First-principles data

We ran r2SCAN+SOC on V$_{2}$Mo$_{2}$O$_{11}$ (space group R$\bar{3}$m) (remark: The undoped crystal's own electrons and holes change the coefficient by 10 μV/K or more up to 10¹⁸ per cm³ at 600 K and up to 10¹⁹ at 900 K, and the second set's often at heavier doping and lower temperature too. Those values, of which some even have their sign reversed, hang on the gap, and on giving electrons and holes the same relaxation time. r2SCAN usually makes a gap too narrow. HSE06 gives these bands a gap of 1.74 eV) and found that its undoped a-axis Seebeck coefficient at 600 K is -467 μV K⁻¹, its undoped a-axis Seebeck coefficient at 900 K is -371 μV K⁻¹, its Seebeck tensor component S$_{cc}$ at 600 K without doping is -626 μV K⁻¹ and its Seebeck tensor component S$_{cc}$ at 900 K without doping is -332 μV K⁻¹.
When Ba$_{4}$Bi$_{3}$SbO$_{12}$ (space group C2/m) is calculated with HSE06+SOC, the intrinsic S(900 K) along the σ$_{max}$ axis is 30 μV K⁻¹, the intrinsic thermopower along the second most conductive direction at 900 K is 107 μV K⁻¹ and the S (undoped, third-best conducting axis, 900 K) is -237 μV K⁻¹.